SnGe (10-10) surface (P6_3/mmc, no. 194), 14.2 Å slab by DFT (PBE) → vacuum work function 4.31 eV
Hf2Zr3C2N3 (Immm, no. 71) by PET-MAD-S 1.6 (machine-learned potential) → E_form -1.67 eV per atom
TiIrO4 (Cmmm), (010) surface, 12.9 Å film by DFT (PBEsol) → mean distance to the closest neighbouring atom 1.933 angstrom, extent of the slab's atomic coordinates along the surface normal 12.21 angstrom, smallest interatomic separation 1.808 angstrom
4H-GaSe, free-standing 2D crystal, layer number N = 1 by r2SCAN+D3(BJ)-ATM → conduction band minimum below the vacuum level 3.49 eV [expt.: GaSe (phase not stated): electron affinity 3.35 eV]
wurtzite ZnSe (P63mc), (10-10) surface, 6.9 Å film by r2SCAN meta-GGA → surface energy γ 0.37 J m⁻² [expt.: ZnSe (F-43m): surface energy 0.6 J/m² ((110) face, fracture energy, fracture experiments)]
GaAlPAs (Pmm2), neutral Ga vacancy, 32-atom cell, from the pure elements by r2SCAN meta-GGA → E_form 4.45 eV
Li2CrO3 (001) surface (C2/c, no. 15), 7.0 Å slab by PBE+U → net magnetic moment μ 0.33 Bohr magnetons per atom
Y2PtZn (P4/mmm, no. 123) by DFT (PBE) → a 3.554 angstrom, c 7.008 angstrom
Sc2AlN3 (001) surface (Immm, no. 71), 13.9 Å slab by DFT (PBE) → conduction band minimum below the vacuum level 2.70 eV
PtFeCoNi5 (Immm, no. 71) by revPBE → net magnetic moment μ 1.00 Bohr magnetons per atom
VCrBr3Cl3, free-standing 2D crystal by MS2 (remark: doubtful) → VBM depth below vacuum 6.56 eV
MgTiTa2O8 (P2, no. 3), neutral O self-interstitial, 24 atoms/cell by HSEsol → computed maximum gap around the Fermi energy 4.192 eV, computed energy of the lowest unoccupied state relative to the highest occupied state 4.192 eV
Sn4Si3GeO16 (Immm, no. 71) by DFT (PBEsol) → effective mass of electrons 0.25 mₑ
Li2MnO2 (0001) surface (P-3m1, no. 164), 10.5 Å slab by PBE+U → net magnetic moment μ 1.00 Bohr magnetons per atom
Si2GeN4 (Imma, no. 74) by r2SCAN+D3(BJ)-ATM → computed band gap Eg 2.51 eV
LiFe6SiGe3 (R3m, no. 160) by PW91 → DOS near EF (about ±0.4 eV) 0.773 states/eV per atom, spin polarization ratio near the Fermi energy -54.26 %, highest spin magnetic moment among all atomic sites 1.559 Bohr magnetons
La3In, (111) surface slab, approx. thickness 9 Å, Sn instead of the outermost In by DFT (PBE) → vacuum work function 3.00 eV
Zr2CS MAX phase (P6_3/mmc, no. 194), Cl atom occupying a S lattice site, sublattice concentration 1/8 by DFT-LDA → DOS near EF (about ±0.4 eV) 0.274 states/eV per atom
AlN, neutral Al vacancy in a sheet, 32-atom cell by DFT (PBE) → net spin magnetic moment per cell 3 Bohr magnetons
PtZn2 (Fm-3m, no. 225), neutral Pt vacancy, 24 atoms/cell by DFT (PBE) → DOS near EF (about ±0.4 eV) 0.336 states/eV per atom
R8 Ge (R-3), (10-10) surface, 9.3 Å film, hydrogen-capped by DFT (PBEsol) → excess energy per unit surface area vs. the bulk and free H2 molecules 0.417 J m⁻²
Cs3BrI2 (Cmmm), (100) surface, 6.3 Å film by DFT (PBEsol) → conduction band minimum below the vacuum level 1.46 eV
CoAl6 (001) surface (C2/m, no. 12), 6.3 Å slab by DFT (PBEsol) → vacuum work function 4.10 eV
Li2ZnCl4 (Fd-3m) by HSE06+D3(BJ) → computed band gap Eg 5.90 eV